Computed values

r2SCAN+SOC predicts that Rb2PtAs2 (Cmcm) (remark: The undoped crystal's own electrons and holes change the coefficient by 10 μV/K or more up to 10¹⁹ per cm³ at 600 K and up to 10²⁰ at 900 K, and the second set's often at heavier doping and lower temperature too. Those values, of which some even have their sign reversed, hang on the gap, and on giving electrons and holes the same relaxation time. r2SCAN usually makes a gap too narrow. HSE06 gives these bands a gap of 1.15 eV) has a undoped conductivity over relaxation time (a, 300 K) of 0.00020 ×10¹⁸ per Ω m s, a undoped conductivity over relaxation time (a, 600 K) of 0.14 ×10¹⁸ per Ω m s, a undoped conductivity over relaxation time (a, 900 K) of 1.3 ×10¹⁸ per Ω m s, a undoped conductivity over relaxation time (b, 300 K) of 1.2e-05 ×10¹⁸ per Ω m s, a undoped conductivity over relaxation time (b, 600 K) of 0.0049 ×10¹⁸ per Ω m s and a undoped conductivity over relaxation time (b, 900 K) of 0.039 ×10¹⁸ per Ω m s.